When monoclinic Hf$_{3}$Ni$_{3}$PdAs$_{4}$ (space group Pm) is calculated with DFT (r2SCAN), the theoretical energy gap is 0.0 eV.
We ran hybrid DFT (HSE06) on orthorhombic CaWO$_{4}$ (calcium tungsten oxide) (space group Cmc2$_{1}$) and found that its theoretical energy gap is 3.7 eV.
When double perovskite LiLa$_{2}$NbO$_{6}$ is calculated with hybrid DFT (HSE06), the theoretical energy gap is 5.1 eV.
We ran r²SCAN+rVV10 on C12H15N5O3 (space group P-1) and found that its theoretical energy gap is 3.2 eV.
We ran DFT (r2SCAN) on monoclinic AgPdMoO$_{5}$ (space group C2/c) and found that its theoretical energy gap is 0.0 eV.
When ZrNbGaC (space group P-6m2) is calculated with DFT (r2SCAN), the theoretical energy gap is 0.0 eV.
We ran hybrid DFT (HSE06) on monoclinic CsCoS$_{2}$ (space group C2/m) and found that its theoretical energy gap is 1.9 eV.
We ran hybrid DFT (HSE06) on Cs2VBr4Cl2 (space group Fmmm) and found that its theoretical energy gap is 1.6 eV.
We ran hybrid DFT (HSE06) on cubic RbCaCoH$_{6}$ (space group F$\bar{4}$3m) and found that its theoretical energy gap is 4.3 eV.
We ran hybrid DFT (HSE06) on hexagonal CoNb$_{4}$S$_{8}$ (space group P6$_{3}$/mmc) and found that its theoretical energy gap is 0.0 eV.
We ran hybrid DFT (HSE06) on Rb3K3CrBr8 (space group C2/m) and found that its theoretical energy gap is 3.0 eV.
We ran DFT (r2SCAN) on triclinic Pd$_{7}$PtAu$_{4}$ (space group P$\bar{1}$) and found that its theoretical energy gap is 0.0 eV.
When tetragonal TaRh$_{3}$Al$_{2}$ (space group P4/mmm) is calculated with DFT (r2SCAN), the theoretical energy gap is 0.0 eV.
We ran hybrid DFT (HSE06) on triclinic LiMnV(PO$_{4}$)$_{2}$F$_{2}$ (space group P1) and found that its theoretical energy gap is 3.1 eV.
We ran hybrid DFT (HSE06) on trigonal CsKRhCl$_{6}$ (space group P312) and found that its theoretical energy gap is 1.6 eV.
We ran hybrid DFT (HSE06) on monoclinic NiSiSe$_{3}$ (space group C2/m) and found that its theoretical energy gap is 2.0 eV.
When trigonal CsNaPbF$_{6}$ (space group P312) is calculated with DFT (r2SCAN), the theoretical energy gap is 4.5 eV.
When CdSnTeO6 (space group P321) is calculated with DFT (r2SCAN), the theoretical energy gap is 1.9 eV.
We ran hybrid DFT (HSE06) on rhombohedral YHIBr (space group R3m) and found that its theoretical energy gap is 4.0 eV.
When tetragonal NaErW$_{2}$O$_{8}$ (space group I$\bar{4}$) is calculated with DFT (r2SCAN) (remark: 4f levels left out), the theoretical energy gap is 4.3 eV.
We ran hybrid DFT (HSE06) on monoclinic SrMg$_{2}$Ga$_{2}$N$_{4}$ (space group Cm) and found that its theoretical energy gap is 3.0 eV.
We ran DFT (r2SCAN) on tetragonal La$_{2}$Ni$_{3}$PtSb$_{4}$ (space group P$\bar{4}$m2) and found that its theoretical energy gap is 0.0 eV.
When C5H5CdIN6O (space group P21/c) is calculated with hybrid DFT (HSE06), the theoretical energy gap is 3.4 eV.
We ran hybrid DFT (HSE06) on monoclinic PbMgI$_{4}$ (space group C2/m) and found that its theoretical energy gap is 3.2 eV.
When monoclinic Cs$_{2}$GaBSe$_{4}$ (space group C2) is calculated with hybrid DFT (HSE06), the theoretical energy gap is 3.3 eV.
When tetragonal Sr$_{2}$InBi$_{4}$ (space group I4/mmm) is calculated with r²SCAN+rVV10, the theoretical energy gap is 0.0 eV.
We ran GW (G0W0@r²SCAN) on scacchite (MnCl2) (space group R-3m) and found that its theoretical energy gap is 6.0 eV.
When tetragonal Cd(BH$_{4}$)$_{2}$ (cadmium borohydride) (space group P4$_{2}$nm) is calculated with hybrid DFT (HSE06), the theoretical energy gap is 5.2 eV.
When cubic Lu$_{2}$RhIr (space group Fm$\bar{3}$m) is calculated with DFT (r2SCAN), the theoretical energy gap is 0.0 eV.
We ran hybrid DFT (HSE06) on K2VS3 (space group P-1) and found that its theoretical energy gap is 2.0 eV.
We ran hybrid DFT (HSE06) on trigonal BaCu$_{2}$S$_{2}$ (space group P$\bar{3}$m1) and found that its theoretical energy gap is 1.9 eV. When BaCu2S2 (phase not stated) is measured, the band gap is 2.3 eV.
When trigonal K$_{3}$CdPu$_{2}$O$_{9}$ (space group P$\bar{3}$m1) is calculated with hybrid DFT (HSE06), the theoretical energy gap is 2.2 eV.